According to DD-PBE0 on HSE06 geometries, a C–W defect pair (C_O–W_Hf) in monoclinic hafnium(IV) oxide (charge +1, spin 1/2, on the O site with 4 Hf at a mean 2.20 Å, about C1 symmetry, nucleus: O with 3 Hf at 2.15 to 2.29 Å and 1 W at 2.25 Å, 2.56 Å from the atom with the most spin) (remark: this charge is never the stable one) has an a_iso(¹⁷O) of -17.4 MHz, an A_dip(¹⁷O) (A∥ = A_iso + 2A_dip) of -5.44 MHz, a ¹⁷O quadrupole coupling constant of -2.55 MHz and a Voronoi spin population of the atom of 0.033 electrons.

At the DFT-HSE06 level, a Hf–Si defect pair (Hf_Al–Si_Al) in θ-aluminum(III) oxide (C2/m, #12) (charge -1, spin 1/2, on the Al site with 4 O at a mean 1.77 Å and the Al site with 6 O at a mean 1.93 Å, about Cs symmetry, nucleus: O with 2 Al at 1.76 to 1.78 Å and 1 Hf at 2.04 Å, 2.04 Å from the atom with the most spin, mean of 2 alike) shows an a_iso(¹⁷O) of -29.4 MHz, an A_dip(¹⁷O) (A∥ = A_iso + 2A_dip) of -7.64 MHz, a ¹⁷O quadrupole coupling constant of -1.79 MHz, an asymmetry parameter η of 0.70, a Voronoi spin population of the atom of 0.067 electrons and a Ns↑ − Ns↓ in the atom's PAW sphere of 0.003 electrons.